Q: What does LAK on r2SCAN geometries give for a Ga atom (neighbours O at 1.78, 1.86 and 1.88 Å; nearest metal Zn at 2.68 Å; 1.92 Å from the defect) with the most spin in its sphere at an O vacancy (charge +1; the missing O was bonded to 1 In, 1 Ga and 2 Zn; nearest metals Ga at 1.9 Å, Zn at 2.0 Å, Zn at 2.4 Å, In at 2.6 Å and In at 3.4 Å) in amorphous InGaZnO_x (In/Ga/Zn molar ratio 3/1/2) (remark: not checked against measurements; a learned potential made the glass; the isotropic part lacks core polarization; this form is never the stable one in HSE06)?
A: The a_iso for ⁶⁹Ga is 908 MHz, the smallest-magnitude principal component of the ⁶⁹Ga HFC tensor is 845 MHz, the ⁶⁹Ga hyperfine tensor eigenvalue of second-largest magnitude is 854 MHz and the principal ⁶⁹Ga HFCC (largest in magnitude) is 1025 MHz.

Task: estimate the RPBE//r2SCAN+rVV10 result for the etch step *Ir + *OH + HCl(g) → *Ir-Cl + H2O(g) (HCl turning OH into H2O; once the site has reacted with 1 HCl) on Ir(111), with a quarter layer of O in fcc hollows (2×2) (surface area of 1.02 nm² per cell) (remark: not checked against measurements; a better way to the gas may need less; no saddle was found).
Answer: overall energy barrier, desorption included (largest energy rise from any state to any later state) 0.31 eV

Q: What does r2SCAN molecular dynamics give for a PKA on the O sublattice of silica (α-quartz form, 0 K, 180-atom system, one knock-on event transferring 13.1 eV in the [-0.78 1 -0.22 -0.16] direction to an atom with 2 bonded Si neighbours, aimed 89° away from one, initial line of flight missing the O site 3.5 Å ahead by 0.8 Å)?
A: The E_kin of the PKA at 28.66 fs is 0.49 eV, the E_kin of the PKA at 42.33 fs is 0.45 eV, the E_kin of the PKA at 64.83 fs is 0.20 eV, the E_kin of the PKA at 94.82 fs is 0.30 eV, the E_kin of the PKA at 139.79 fs is 0.14 eV and the E_kin of the PKA at 211.04 fs is 0.04 eV.

Q: What does r2SCAN-D4//ωB97X-D3(BJ) give for Si⁺ production in the gas phase through e⁻ + SiH → Si⁺ + H + 2e⁻ (remark: not checked against measurements)?
A: The 0 K thermochemical threshold energy is 11.30 eV.

Q: What does ωB97M-V//ωB97X-D3(BJ) give for the polar dissociation of an isolated MoF₂(NH₂) molecule to MoF₂⁺ and NH₂⁻ by electron impact (remark: not checked against measurements)?
A: The 0 K thermochemical threshold energy is 11.75 eV.

Task: estimate the r2SCAN result for an O atom (bonded to 2 Ga and 1 Zn; 2.84 Å from the defect) at interstitial H (charge -1; as a hydroxyl; nearest metals Ga at 2.6 Å, Zn at 2.6 Å, Ga at 2.7 Å, Zn at 2.7 Å and In at 3.0 Å) in a-InGaZnO₄ (cooling rate 270 K/ps) (remark: not checked against measurements; a learned potential made the glass; it may ionize in a larger cell; metals trap two of the electrons, and in HSE06 such forms are almost never as stable as charge +1; includes a lasting rearrangement of the glass; without the cell's charged background, about 0.2 eV higher per unit of positive charge; with the core hole its sign may differ).
Answer: O 1s XPS binding energy shift (initial-state approximation) referenced to the mean of all O sites in the defect-free film 0.10 eV and O 1s binding energy shift without final-state effects, relative to the same atom in the absence of the defect -0.64 eV

Q: What does scalar-relativistic PBE0 give for an isolated pair of neutral S atoms (lowest electronic state found, classical scattering by the repulsive part of the potential, by centre-of-mass energy) (remark: not checked against measurements)?
A: The diffusion cross-section Q⁽¹⁾ at E = 100 eV is 3.17 Å², the diffusion cross-section Q⁽¹⁾ at E = 300 eV is 1.76 Å², the diffusion cross-section Q⁽¹⁾ at E = 1000 eV is 0.773 Å² and the diffusion cross-section Q⁽¹⁾ at E = 3000 eV is 0.327 Å².

Q: What does PBE0-D3(BJ)/SMD//B3LYP-D4 give for In-As bond breaking by HF(aq) in InAs modeled as an InCl₂(H₂O)-AsH₂ cluster (3 extra explicit H2O, [etchant] = 1 M, incoming ligand coordinates to the metal first) (remark: this method missed its lab check; the metal has fewer neighbors than in many solids, so may react far more easily than its film; the metal may hold too few waters; ωB97M-V's barriers on metals are below measured ones)?
A: The activation free energy at 25 °C (largest rise from the reactants or any earlier minimum) is 59.0 kJ mol⁻¹ and the log₁₀(k_TST/s⁻¹) per bond (25 °C, [etchant] = 1 M) is 2.5.

Task: estimate the r2SCAN ΔSCF on r2SCAN+rVV10 geometries result for a surface Hf atom (bonded to 7 O; 2.6 Å below the adsorbate-free surface's top heavy atom) beside intact adsorbed Zr(NMe2)4 on amorphous HfO₂ with 6.7 OH groups/nm² (surface concentration Γ = 0.84 nm⁻²) (remark: its lab check passed, but had no case like this; one small patch, and a learned potential made the glass; its calibration, in a metal, may not carry over; at best metastable, as a reacted form is lower; a bond of the surface opens; less sure for a transition metal in a compound).
Answer: Hf 4f7/2 core-level binding energy (CLBE, from the surface's pre-adsorption vacuum level, aligned to one measured peak) 21.09 eV

Task: estimate the ωB97M-V/SMD//B3LYP-D4 result for HOCl + GeH₂(SiH₃)₂ → HCl + GeH₂(SiH₃)(OSiH₃) (in water) (undissociated solutes at 1 mol L⁻¹ in pure water, no explicit solvent molecules) (remark: checked against only a few measurements).
Answer: free energy of reaction ΔGr (T = 25 °C) -333.6 kJ mol⁻¹ and electronic reaction energy ΔE -338.0 kJ mol⁻¹

Task: estimate the r2SCAN on r2SCAN+rVV10 geometries result for a Si atom (bonded to 2 C and 2 N, and to N of the surface) of intact adsorbed SiMe2(NMe2)2 on distorted cubic TaN(100) without adsorbates (surface concentration Γ = 0.65 nm⁻²) (remark: the thin slab distorts; the surface is metastable, as it has a lower form; partly dissociated, with a bond stretched by over 18%).
Answer: ground-state QTAIM charge of Si 2.84 e, final-state partial charge on Si from Bader analysis, including the charge of the core hole 2.12 e and number of electrons gained by the adsorbate on core-hole formation from Bader analysis, which overestimates the charge transfer 0.72

Task: estimate the rev-vdW-DF2 result for the Mo(CH₃C(CH₂)(CH₃)N) fragment adsorbed on the (110) surface of molybdenum.
Answer: shortest Mo-Mo bond length at the adsorbate/surface interface 2.40 Å, smallest bond length between C of the adsorbate and Mo of the surface 2.28 Å, smallest bond length between H of the adsorbate and Mo of the surface 2.08 Å, smallest bond length between N of the adsorbate and Mo of the surface 2.12 Å, C-H bond length of the adsorbed species 1.14 Å and longest carbon-carbon bond length in the adsorbate 1.56 Å